Computed values

According to MACE-MPA-0 (machine-learned potential), Pd2AuCuSn4 (P312) has a ΔHf of -0.31 eV per atom.
According to DFT-LDA, RhSeBr (P3m1) (remark: doubtful) has a directional harmonic mean hole mass ⟨1/mh*⟩⁻¹ of 0.836 mₑ.
At the HSE06+D3 level, triclinic C8H12S4 (P-1) (at 1.5 GPa) shows an atomic volume of 10.1 Å³ per atom.
According to rev-vdW-DF2, Mn2Ga2S5 (P-3m1) (spins alternating (11-20) planes) has an atomic volume of 19.6 Å³ per atom.
According to r²SCAN, tetragonal yttrium palladium sulfide YPd5S (P4/mmm) has an atomic volume of 16.6 Å³ per atom.
According to GGA-PBEsol, SrAuGe3 (I4mm) has a density of 7.854 g/cc, a ⟨dNN⟩ of 2.721 angstrom, a cell parameter a of 4.565 angstrom and a ⟨d⟩ from the Au site to its 5 NNs of 2.577 angstrom.
According to SOGGA11-X, triclinic C12H10P2Te2 (P1) has a computed Eg (direct) of 3.182 eV.
According to GGA-PBEsol, orthorhombic Ni-Pd-Au-Al compound NiPd3Au3Al (Ama2) has an atomic volume of 14.8 Å³ per atom.